| formula | symmetry | system | theory | remark | result |
|---|---|---|---|---|---|
| alpha-alumina | No. 167 | Mg_Al-Ca_Al pair | HSE06 hybrid DFT | the host may rearrange around Ca_Al–Mg_Al(+2) | binding energy (positive if they attract) (Fermi level at the valence band's top) 0.61 eV |
| Ca2Sb2O7 | Imma | Li on Ca's site, site 4a at 0 0 0 | HSE06 hybrid DFT | further charges may be stable | transition level above valence band (+1/0) 0.39 eV; transition level below conduction band (+1/0) 3.39 eV; transition level above valence band (0/-1) 0.78 eV; transition level below conduction band (0/-1) 3.01 eV |